Relaxed structures from a DFT study of Mn substituting for Co at the coincidence interface of B20 CoSi(001) with Ti-terminated TiN(111)

They can include metastable forms and reference structures, such as a clean host or a free molecule. Learned potentials proposed many of the starting structures, and made any amorphous part.

A periodic cell (Co71MnN45Si72Ti60, net moment 1.8 μB), relaxed in r2SCAN with the first 54 atoms held:
249
Lattice="8.7644 0 0 -4.3822 13.1466 0 -0.7296 0.1152 23.0593" pbc="T T T"
N 1.45 0.997 18.618
N 7.294 0.954 18.637
N 2.917 3.534 18.581
N 0.014 3.611 18.566
N 5.823 3.569 18.634
N -1.472 6.168 18.585
N 1.44 6.208 18.599
N 4.365 6.162 18.616
N 4.38 0.949 18.683
N -2.945 8.817 18.679
N -0.006 8.824 18.674
N 2.901 8.774 18.662
N -1.475 11.44 18.699
N -4.361 11.509 18.673
N 1.457 11.472 18.734
Ti 2.895 5.268 19.647
Ti -1.435 2.768 19.661
Ti -1.472 7.897 19.737
Ti 2.973 10.552 19.706
Ti 0.004 0.122 19.779
Ti 2.877 0.099 19.753
Ti 4.371 2.693 19.843
Ti 1.453 2.789 19.82
Ti 5.835 5.296 19.815
Ti -0.015 5.352 19.8
Ti 4.337 7.865 19.83
Ti -2.953 10.542 19.849
Ti 1.444 7.903 19.906
Ti -0.01 10.596 19.942
Ti 1.472 13.241 19.915
Co -0.924 4.048 21.729
Co 3.558 4.154 21.725
Si 2.731 1.835 21.796
Si -1.687 6.347 21.818
Si 2.69 6.474 21.803
Si 6.923 1.785 21.872
Co -0.784 8.612 21.863
Co 3.519 8.699 21.856
Co -0.718 12.825 21.891
Co 3.406 12.785 21.879
Si -1.666 10.73 22
Si 2.469 10.727 22.034
Si 1.313 4.169 22.196
Si -3.056 12.839 22.184
Si 5.69 4.057 22.405
Si -3.041 8.518 22.393
Co 0.435 1.923 22.494
Co 0.453 6.366 22.608
Co 4.849 6.366 22.59
Si 1.326 8.508 22.609
Co 4.795 1.92 22.721
Co -3.926 10.729 22.677
Si 1.307 12.811 22.71
Co 0.402 10.696 22.89
Co -1.054 5.261 0.844
Co 3.321 5.261 0.804
Co 3.286 0.838 0.85
Co 7.746 0.88 0.946
Si -0.15 3.106 0.876
Si 4.181 3.126 0.88
Si -0.163 7.499 0.943
Si 4.234 7.515 0.927
Co -1.083 9.62 0.97
Co 3.342 9.648 1.016
Si -0.198 11.888 1.046
Si 4.235 11.868 1.017
Si 1.19 0.917 1.705
Co 2.07 3.042 1.749
Si 1.2 5.29 1.671
Si 5.568 5.291 1.671
Si 5.559 0.925 1.78
Co 6.465 3.057 1.779
Co -2.31 7.427 1.795
Co 2.084 7.433 1.809
Si -3.196 9.682 1.777
Si 1.194 9.669 1.864
Co -2.317 11.815 1.864
Co 2.08 11.831 1.907
Co -0.123 3.982 3.03
Co 4.24 3.98 3.025
Si 3.361 1.743 3.116
Si 7.767 1.751 3.136
Si -0.999 6.109 3.101
Si 3.386 6.112 3.094
Co -0.144 8.343 3.107
Co 4.258 8.35 3.102
Co -0.15 12.76 3.134
Co 4.265 12.758 3.13
Si -1.011 10.499 3.196
Si 3.392 10.509 3.207
Si 2.004 3.929 3.9
Si 6.39 3.933 3.903
Co 1.143 1.788 3.994
Co 5.513 1.788 3.994
Co 1.136 6.168 3.966
Co 5.518 6.165 3.962
Si -2.367 8.307 3.96
Si 2.017 8.306 3.969
Co -3.239 10.551 4.046
Si -2.384 12.694 3.995
Si 2.001 12.697 4.003
Co 1.131 10.552 4.056
Co 3.322 5.247 5.229
Co -1.053 5.251 5.239
Co 3.313 0.873 5.288
Co 7.708 0.874 5.282
Si -0.189 3.109 5.29
Si 4.185 3.106 5.277
Si -0.18 7.491 5.33
Si 4.209 7.496 5.318
Co -1.064 9.636 5.326
Co 3.329 9.634 5.323
Si -0.197 11.868 5.378
Si 4.199 11.87 5.371
Si 5.562 0.909 6.144
Co 6.444 3.051 6.147
Si 1.18 5.301 6.093
Si 5.579 5.291 6.082
Si 1.169 0.917 6.165
Co 2.037 3.039 6.163
Co -2.326 7.447 6.185
Co 2.05 7.457 6.183
Si -3.193 9.69 6.192
Si 1.189 9.689 6.19
Co 2.062 11.817 6.238
Co -2.339 11.816 6.265
Co -0.132 3.989 7.416
Co 4.268 3.969 7.382
Si 3.384 6.131 7.423
Si 3.357 1.734 7.5
Si 7.741 1.739 7.546
Si -1.008 6.121 7.511
Co -0.125 8.367 7.482
Co 4.276 8.372 7.484
Co -0.123 12.745 7.494
Co 4.24 12.771 7.489
Si -1.009 10.508 7.617
Si 3.387 10.52 7.626
Si 1.974 3.909 8.257
Si 6.426 3.924 8.281
Co 1.103 6.183 8.32
Co 5.529 6.154 8.279
Si 2.015 8.303 8.344
Co 5.548 1.767 8.354
Si -2.337 8.282 8.36
Co 1.143 10.545 8.443
Si -2.45 12.675 8.412
Si 2.024 12.701 8.368
Co 1.03 1.819 8.505
Co -3.265 10.543 8.505
Co 3.321 5.229 9.454
Co 3.29 0.846 9.585
Si 4.22 3.127 9.631
Co -1.013 5.197 9.674
Co -1 9.548 9.748
Co 3.373 9.528 9.748
Si 4.243 7.401 9.753
Si -0.159 11.855 9.912
Mn 7.687 0.851 10.013
Si -0.124 7.406 9.966
Si -0.114 3.16 10.302
Si 5.38 5.191 10.333
Si 1.273 5.214 10.365
Si 4.277 11.581 10.359
Si 5.298 1.016 10.529
Co 2.212 3.112 10.472
Co 6.316 3.113 10.477
Co -2.325 7.214 10.501
Co 2.128 7.317 10.492
Si 1.232 9.571 10.54
Si 1.327 0.951 10.618
Si -3.129 9.41 10.566
Co -2.251 11.749 10.631
Co 2.014 11.903 10.583
Ti 2.912 5.327 12.43
Ti 2.937 0.087 12.53
Ti 4.385 2.705 12.468
Ti -0.033 5.37 12.502
Ti 4.364 8.016 12.459
Ti -1.504 8.059 12.534
Ti -0.008 10.635 12.539
Ti -4.371 13.132 12.54
Ti 1.415 2.681 12.624
Ti 7.319 2.655 12.6
Ti 1.448 8.03 12.626
Ti 2.902 10.575 12.577
Ti 5.898 5.369 12.661
Ti -2.944 10.655 12.711
Ti 1.504 13.181 12.703
N 4.384 4.46 13.642
N 2.929 1.828 13.688
N 5.836 1.826 13.736
N -1.441 4.421 13.698
N 1.45 4.487 13.671
N -0.025 7.106 13.682
N 2.916 7.099 13.683
N 5.826 7.151 13.702
N -1.473 9.76 13.743
N -0.004 12.36 13.73
N -0.006 1.785 13.76
N 4.36 9.716 13.759
N 1.448 9.758 13.784
N 2.938 12.311 13.793
N -2.91 12.388 13.784
Ti 1.467 0.951 14.945
Ti -0.017 3.61 14.937
Ti 2.937 3.597 14.867
Ti 5.831 3.564 14.898
Ti -1.468 6.214 14.906
Ti 1.46 6.208 14.87
Ti 4.358 6.208 14.876
Ti -2.934 8.839 14.948
Ti 2.917 8.833 14.945
Ti -0.023 8.853 14.942
Ti 7.314 0.942 14.967
Ti 4.373 0.962 14.954
Ti -1.438 11.479 14.962
Ti 1.441 11.454 14.969
Ti 4.362 11.481 14.999
N 2.916 5.339 16.13
N 5.828 5.341 16.148
N 1.468 2.713 16.159
N 4.374 2.706 16.156
N 7.292 2.706 16.164
N -0.007 5.351 16.15
N -1.475 7.964 16.184
N 1.444 7.968 16.186
N 4.37 7.959 16.176
N -2.922 10.588 16.223
N -0.009 10.586 16.229
N 2.911 10.577 16.217
N -4.383 13.219 16.207
N -1.453 13.215 16.205
N 1.446 13.211 16.217
Ti 0.009 1.824 17.406
Ti 2.917 1.832 17.423
Ti 5.827 1.817 17.424
Ti 1.443 4.447 17.36
Ti 4.393 4.444 17.402
Ti -1.481 4.47 17.405
Ti -0.003 7.082 17.415
Ti 2.906 7.09 17.418
Ti 5.817 7.078 17.426
Ti -2.931 12.326 17.434
Ti -1.465 9.723 17.486
Ti 1.437 9.718 17.486
Ti 4.374 9.707 17.47
Ti 0.006 12.33 17.508
Ti 2.907 12.356 17.474

A periodic cell (Co71MnN45Si72Ti60), relaxed in r2SCAN with the first 54 atoms held:
249
Lattice="8.7644 0 0 -4.3822 13.1466 0 -0.7296 0.1152 23.0593" pbc="T T T"
N 1.45 0.997 18.618
N 7.294 0.954 18.637
N 2.917 3.534 18.581
N 0.014 3.611 18.566
N 5.823 3.569 18.634
N -1.472 6.168 18.585
N 1.44 6.208 18.599
N 4.365 6.162 18.616
N 4.38 0.949 18.683
N -2.945 8.817 18.679
N -0.006 8.824 18.674
N 2.901 8.774 18.662
N -1.475 11.44 18.699
N -4.361 11.509 18.673
N 1.457 11.472 18.734
Ti 2.895 5.268 19.647
Ti -1.435 2.768 19.661
Ti -1.472 7.897 19.737
Ti 2.973 10.552 19.706
Ti 0.004 0.122 19.779
Ti 2.877 0.099 19.753
Ti 4.371 2.693 19.843
Ti 1.453 2.789 19.82
Ti 5.835 5.296 19.815
Ti -0.015 5.352 19.8
Ti 4.337 7.865 19.83
Ti -2.953 10.542 19.849
Ti 1.444 7.903 19.906
Ti -0.01 10.596 19.942
Ti 1.472 13.241 19.915
Co -0.924 4.048 21.729
Co 3.558 4.154 21.725
Si 2.731 1.835 21.796
Si -1.687 6.347 21.818
Si 2.69 6.474 21.803
Si 6.923 1.785 21.872
Co -0.784 8.612 21.863
Co 3.519 8.699 21.856
Co -0.718 12.825 21.891
Co 3.406 12.785 21.879
Si -1.666 10.73 22
Si 2.469 10.727 22.034
Si 1.313 4.169 22.196
Si -3.056 12.839 22.184
Si 5.69 4.057 22.405
Si -3.041 8.518 22.393
Co 0.435 1.923 22.494
Co 0.453 6.366 22.608
Co 4.849 6.366 22.59
Si 1.326 8.508 22.609
Co 4.795 1.92 22.721
Co -3.926 10.729 22.677
Si 1.307 12.811 22.71
Co 0.402 10.696 22.89
Co -1.05 5.265 0.845
Co 3.325 5.266 0.806
Co 3.289 0.844 0.853
Co 7.749 0.884 0.948
Si -0.147 3.111 0.877
Si 4.186 3.132 0.882
Si -0.161 7.505 0.943
Si 4.238 7.522 0.928
Co -1.08 9.626 0.972
Co 3.344 9.653 1.018
Si -0.193 11.894 1.048
Si 4.238 11.875 1.019
Si 1.194 0.927 1.708
Si 1.204 5.298 1.673
Si 5.574 5.3 1.674
Si 5.564 0.934 1.784
Co 2.076 3.05 1.751
Co 6.47 3.064 1.783
Co -2.305 7.438 1.796
Co 2.089 7.443 1.812
Si -3.191 9.691 1.78
Si 1.198 9.68 1.867
Co -2.312 11.825 1.865
Co 2.084 11.841 1.911
Co -0.118 3.993 3.032
Co 4.246 3.992 3.028
Si 3.368 1.756 3.122
Si 7.773 1.761 3.142
Si -0.993 6.121 3.102
Si 3.393 6.124 3.095
Co -0.139 8.357 3.107
Co 4.261 8.364 3.104
Co -0.143 12.774 3.137
Co 4.272 12.77 3.132
Si -1.004 10.515 3.198
Si 3.399 10.525 3.209
Si 2.011 3.943 3.905
Si 6.399 3.947 3.907
Co 1.149 1.802 3.997
Co 5.52 1.804 4.001
Co 1.142 6.184 3.966
Co 5.526 6.181 3.966
Si -2.36 8.325 3.96
Si 2.022 8.324 3.97
Si -2.374 12.714 3.996
Si 2.011 12.716 4.01
Co -3.233 10.571 4.051
Co 1.137 10.574 4.063
Co -1.044 5.266 5.243
Co 3.329 5.268 5.232
Co 3.327 0.895 5.295
Co 7.725 0.888 5.297
Si -0.18 3.124 5.291
Si 4.196 3.126 5.286
Si -0.172 7.513 5.329
Si 4.216 7.516 5.319
Co -1.056 9.656 5.33
Co 3.334 9.657 5.325
Si -0.182 11.895 5.389
Si 4.21 11.897 5.386
Si 1.188 5.328 6.093
Si 5.59 5.315 6.085
Si 1.178 0.937 6.171
Si 5.582 0.935 6.155
Co 2.045 3.062 6.17
Co 6.466 3.07 6.159
Co -2.305 7.477 6.187
Co 2.048 7.483 6.184
Si -3.183 9.714 6.194
Si 1.195 9.72 6.198
Co -2.328 11.85 6.261
Co 2.074 11.848 6.264
Co -0.116 4.019 7.414
Co 4.275 4 7.386
Si 3.387 6.158 7.423
Si 3.382 1.764 7.516
Si -1.004 6.146 7.517
Co -0.132 8.407 7.494
Co 4.272 8.392 7.47
Co -0.101 12.782 7.507
Co 4.272 12.789 7.548
Si 7.772 1.771 7.585
Si -1.012 10.539 7.622
Si 3.394 10.541 7.604
Si 1.993 3.944 8.254
Si 6.43 3.965 8.278
Co 1.105 6.213 8.33
Co 5.535 6.177 8.274
Si 2.01 8.329 8.349
Co 5.566 1.812 8.353
Co 1.095 1.854 8.449
Si -2.345 8.325 8.366
Si -2.375 12.71 8.407
Si 2.045 12.735 8.414
Co -3.242 10.573 8.49
Co 1.112 10.582 8.468
Co 3.325 5.251 9.457
Co 3.337 0.89 9.638
Si 4.234 3.146 9.657
Co -1 5.219 9.677
Si 4.234 7.43 9.72
Co 3.359 9.588 9.69
Co 7.76 0.888 9.842
Mn -1.007 9.612 9.944
Si -0.101 7.391 10.028
Si -0.109 11.965 9.995
Si 4.25 11.791 10.127
Si -0.127 3.118 10.25
Si 5.384 5.237 10.334
Si 1.272 5.219 10.368
Si 5.479 1.047 10.501
Co 2.205 3.127 10.472
Co 6.335 3.183 10.479
Co -2.35 7.273 10.492
Co 2.162 7.318 10.497
Si 1.291 0.972 10.577
Si -3.291 9.45 10.559
Si 1.303 9.608 10.561
Co -2.258 11.768 10.615
Co 2.042 11.905 10.62
Ti 2.907 5.319 12.43
Ti 2.913 0.076 12.529
Ti 4.387 2.677 12.453
Ti -0.036 5.358 12.505
Ti -1.506 8.041 12.546
Ti 4.355 8 12.472
Ti -0.003 10.624 12.533
Ti -4.391 13.131 12.52
Ti 7.304 2.644 12.593
Ti 1.413 2.671 12.617
Ti 1.438 8.02 12.623
Ti 2.924 10.57 12.567
Ti 5.891 5.356 12.664
Ti -2.923 10.635 12.702
Ti 1.483 13.15 12.698
N 4.378 4.444 13.635
N -0.014 1.773 13.744
N 2.921 1.819 13.682
N 5.83 1.812 13.733
N -1.445 4.406 13.693
N 1.445 4.475 13.668
N -0.03 7.093 13.686
N 2.908 7.089 13.685
N 5.819 7.136 13.708
N -0.019 12.351 13.736
N -1.468 9.748 13.754
N 4.368 9.706 13.763
N 1.455 9.75 13.779
N 2.931 12.304 13.789
N -2.923 12.378 13.77
Ti 1.455 0.943 14.936
Ti 4.366 0.957 14.947
Ti -0.023 3.594 14.931
Ti 2.933 3.587 14.861
Ti 5.824 3.554 14.895
Ti -1.473 6.204 14.909
Ti 1.456 6.199 14.87
Ti 4.354 6.199 14.878
Ti -2.939 8.829 14.95
Ti -0.023 8.842 14.94
Ti 2.917 8.829 14.942
Ti 7.309 0.933 14.959
Ti 1.436 11.443 14.961
Ti -1.445 11.476 14.966
Ti 4.363 11.472 14.986
N -0.009 5.342 16.149
N 2.913 5.331 16.13
N 5.825 5.333 16.148
N 1.465 2.707 16.156
N 4.371 2.7 16.154
N 7.289 2.699 16.161
N -1.474 7.958 16.184
N 1.444 7.964 16.185
N 4.368 7.953 16.178
N -2.925 10.583 16.22
N -0.011 10.582 16.228
N 2.91 10.574 16.214
N -4.387 13.214 16.203
N -1.457 13.21 16.202
N 1.442 13.207 16.215
Ti 0.007 1.823 17.407
Ti 2.915 1.828 17.418
Ti 5.826 1.815 17.423
Ti 1.442 4.443 17.358
Ti 4.391 4.441 17.402
Ti -1.482 4.468 17.404
Ti -0.003 7.08 17.417
Ti 2.905 7.088 17.418
Ti 5.817 7.075 17.427
Ti -2.933 12.325 17.433
Ti -1.465 9.722 17.485
Ti 1.436 9.717 17.486
Ti 4.373 9.706 17.469
Ti 0.006 12.328 17.508
Ti 2.906 12.354 17.473

A periodic cell (Co71MnN45Si72Ti60, net moment 1.8 μB), relaxed in r2SCAN with the first 54 atoms held:
249
Lattice="8.7644 0 0 -4.3822 13.1466 0 -0.7296 0.1152 23.0593" pbc="T T T"
N 1.45 0.997 18.618
N 7.294 0.954 18.637
N 2.917 3.534 18.581
N 0.014 3.611 18.566
N 5.823 3.569 18.634
N -1.472 6.168 18.585
N 1.44 6.208 18.599
N 4.365 6.162 18.616
N 4.38 0.949 18.683
N -2.945 8.817 18.679
N -0.006 8.824 18.674
N 2.901 8.774 18.662
N -1.475 11.44 18.699
N -4.361 11.509 18.673
N 1.457 11.472 18.734
Ti 2.895 5.268 19.647
Ti -1.435 2.768 19.661
Ti -1.472 7.897 19.737
Ti 2.973 10.552 19.706
Ti 0.004 0.122 19.779
Ti 2.877 0.099 19.753
Ti 4.371 2.693 19.843
Ti 1.453 2.789 19.82
Ti 5.835 5.296 19.815
Ti -0.015 5.352 19.8
Ti 4.337 7.865 19.83
Ti -2.953 10.542 19.849
Ti 1.444 7.903 19.906
Ti -0.01 10.596 19.942
Ti 1.472 13.241 19.915
Co -0.924 4.048 21.729
Co 3.558 4.154 21.725
Si 2.731 1.835 21.796
Si -1.687 6.347 21.818
Si 2.69 6.474 21.803
Si 6.923 1.785 21.872
Co -0.784 8.612 21.863
Co 3.519 8.699 21.856
Co -0.718 12.825 21.891
Co 3.406 12.785 21.879
Si -1.666 10.73 22
Si 2.469 10.727 22.034
Si 1.313 4.169 22.196
Si -3.056 12.839 22.184
Si 5.69 4.057 22.405
Si -3.041 8.518 22.393
Co 0.435 1.923 22.494
Co 0.453 6.366 22.608
Co 4.849 6.366 22.59
Si 1.326 8.508 22.609
Co 4.795 1.92 22.721
Co -3.926 10.729 22.677
Si 1.307 12.811 22.71
Co 0.402 10.696 22.89
Co -1.058 5.259 0.843
Co 3.323 5.261 0.805
Co 3.278 0.833 0.854
Co 7.742 0.883 0.947
Si -0.152 3.103 0.879
Si 4.178 3.127 0.883
Si -0.164 7.498 0.943
Si 4.23 7.514 0.93
Co -1.086 9.618 0.972
Co 3.34 9.648 1.017
Si -0.2 11.883 1.045
Si 4.231 11.868 1.019
Si 1.184 0.916 1.709
Co 2.065 3.04 1.75
Si 1.198 5.29 1.67
Si 5.564 5.29 1.674
Si 5.56 0.922 1.782
Co 6.463 3.054 1.779
Co -2.312 7.426 1.795
Co 2.078 7.436 1.813
Si -3.2 9.68 1.78
Si 1.19 9.668 1.865
Co -2.316 11.814 1.869
Co 2.075 11.828 1.909
Co -0.129 3.982 3.031
Co 4.234 3.978 3.03
Si 3.354 1.744 3.121
Si 7.761 1.749 3.143
Si -1.006 6.108 3.104
Si 3.379 6.111 3.095
Co -0.152 8.343 3.109
Co 4.251 8.349 3.107
Co -0.157 12.763 3.129
Co 4.26 12.758 3.132
Si -1.017 10.497 3.198
Si 3.388 10.509 3.21
Si 1.997 3.928 3.903
Si 6.383 3.929 3.905
Co 1.136 1.786 3.998
Co 5.508 1.784 4
Co 1.128 6.167 3.971
Co 5.511 6.164 3.965
Si -2.375 8.307 3.962
Si 2.008 8.305 3.97
Si -2.389 12.695 3.997
Si 1.999 12.696 4.006
Co -3.246 10.55 4.051
Co 1.125 10.555 4.059
Co -1.067 5.244 5.241
Co 3.308 5.255 5.234
Co 3.312 0.871 5.291
Co 7.708 0.867 5.292
Si -0.196 3.104 5.292
Si 4.177 3.106 5.278
Si -0.196 7.487 5.33
Si 4.197 7.494 5.322
Co -1.068 9.636 5.33
Co 3.317 9.629 5.326
Si -0.199 11.871 5.38
Si 4.195 11.872 5.381
Si 5.565 0.905 6.147
Si 1.162 5.297 6.101
Si 5.562 5.291 6.085
Si 1.163 0.912 6.165
Co 2.031 3.044 6.158
Co 6.446 3.041 6.152
Co 2.019 7.448 6.204
Co -2.334 7.45 6.186
Si -3.198 9.688 6.196
Si 1.179 9.695 6.191
Co -2.342 11.821 6.259
Co 2.061 11.818 6.257
Co -0.159 3.988 7.412
Co 4.243 3.971 7.381
Si 3.367 6.133 7.427
Si 3.352 1.73 7.502
Si -1.046 6.107 7.505
Co -0.121 8.374 7.495
Co 4.254 8.364 7.481
Co -0.115 12.745 7.504
Co 4.249 12.762 7.526
Si 7.749 1.738 7.589
Si -1.017 10.513 7.611
Si 3.382 10.511 7.619
Co 5.541 1.767 8.342
Si 1.945 3.902 8.257
Si 6.394 3.939 8.259
Co 5.508 6.138 8.3
Co 1.079 1.803 8.444
Co 1.039 6.181 8.372
Si -2.362 8.279 8.361
Si 2.011 8.297 8.364
Si -2.413 12.671 8.405
Si 2.034 12.7 8.409
Co -3.261 10.545 8.486
Co 1.121 10.546 8.454
Co 3.267 5.223 9.445
Co 3.322 0.838 9.608
Si 4.21 3.101 9.619
Si 4.223 7.433 9.734
Co -1.013 9.554 9.738
Co 3.352 9.567 9.742
Co 7.738 0.829 9.862
Mn -1.089 5.172 9.861
Si -0.108 7.452 10.031
Si -0.165 11.866 9.955
Si -0.106 3.02 10.232
Si 4.231 11.728 10.193
Si 1.262 5.161 10.419
Si 5.239 5.206 10.395
Si 5.433 0.984 10.485
Co 2.217 3.06 10.467
Co 6.307 3.142 10.459
Co -2.34 7.235 10.484
Co 2.132 7.309 10.497
Si 1.287 0.922 10.573
Si -3.174 9.458 10.557
Si 1.229 9.583 10.553
Co -2.285 11.755 10.626
Co 1.987 11.865 10.613
Ti 4.401 2.692 12.444
Ti 2.937 5.329 12.423
Ti 2.918 0.088 12.519
Ti -0.01 5.395 12.548
Ti 4.372 8.016 12.456
Ti -1.495 8.06 12.531
Ti -0.008 10.635 12.546
Ti -4.389 13.14 12.534
Ti 1.423 2.684 12.614
Ti 7.317 2.672 12.586
Ti 1.455 8.031 12.633
Ti 2.91 10.577 12.569
Ti 5.91 5.37 12.66
Ti -2.943 10.657 12.714
Ti 1.492 13.164 12.698
N 4.394 4.453 13.646
N -0.011 1.784 13.741
N 2.929 1.829 13.677
N 5.839 1.825 13.725
N -1.428 4.422 13.701
N 1.465 4.482 13.68
N -0.019 7.117 13.699
N 2.924 7.099 13.687
N 5.833 7.15 13.701
N -1.473 9.761 13.742
N -0.011 12.361 13.728
N 4.364 9.716 13.76
N 1.455 9.762 13.782
N 2.934 12.313 13.791
N -2.919 12.393 13.775
Ti 1.46 0.953 14.937
Ti 4.371 0.962 14.947
Ti -0.013 3.596 14.934
Ti 2.942 3.596 14.861
Ti 5.837 3.564 14.894
Ti -1.465 6.218 14.914
Ti 1.47 6.208 14.877
Ti 4.364 6.211 14.877
Ti -2.932 8.841 14.945
Ti 2.922 8.838 14.945
Ti -0.02 8.852 14.942
Ti 7.314 0.946 14.956
Ti -1.44 11.483 14.962
Ti 1.441 11.456 14.968
Ti 4.362 11.484 14.994
N 2.922 5.337 16.131
N 5.831 5.34 16.148
N 1.472 2.713 16.157
N 4.377 2.704 16.153
N 7.294 2.705 16.162
N -0.003 5.349 16.151
N -1.473 7.965 16.186
N 1.447 7.97 16.188
N 4.372 7.959 16.177
N -2.923 10.589 16.221
N -0.01 10.589 16.229
N 2.911 10.578 16.216
N -4.384 13.222 16.204
N -1.454 13.216 16.201
N 1.445 13.214 16.214
Ti 0.009 1.824 17.406
Ti 2.917 1.831 17.419
Ti 5.828 1.816 17.421
Ti 1.444 4.446 17.359
Ti 4.394 4.443 17.4
Ti -1.48 4.471 17.406
Ti -0.001 7.085 17.419
Ti 2.907 7.091 17.418
Ti 5.819 7.078 17.427
Ti -2.93 12.327 17.433
Ti -1.465 9.724 17.484
Ti 1.437 9.719 17.486
Ti 4.374 9.708 17.469
Ti 0.007 12.331 17.509
Ti 2.906 12.356 17.472
